DFT results

With DFT (PBEsol), we obtain for TiHfSr2O6 in I4/m a volume per atom of 13 Å³/atom.
Calculations on Al3In2As5 in I-4m2 with DFT (PBEsol) yield a volume per atom of 25 Å³/atom.
Calculations on Al12As9SbP2 in Pm ((010) plane strained biaxially by -1.2%) with CHGNet 0.3.0 (machine-learned potential) yield a volume per atom of 23 Å³/atom.
With DFT-LDA, we obtain for TaNb3As2N2 in Pmm2 a volume per atom of 14 Å³/atom.
With MACE-MPA-0 (machine-learned potential), we obtain for Nb3TaO8 in C2/m (at a pressure of 15 GPa) a volume per atom of 11 Å³/atom.
With DFT-LDA, we obtain for Ni2Ir4Ge3 in Amm2 a volume per atom of 13 Å³/atom.
With SevenNet-l3i5 (machine-learned potential), we obtain for VNbN2 in Pmm2 ((001) plane strained biaxially by +1.6%) a volume per atom of 10 Å³/atom.
With PET-OMat-S (machine-learned potential), we obtain for GaZn2AgO4 in P2/m (uniaxial [001] strain of +2.4%) a volume per atom of 12 Å³/atom.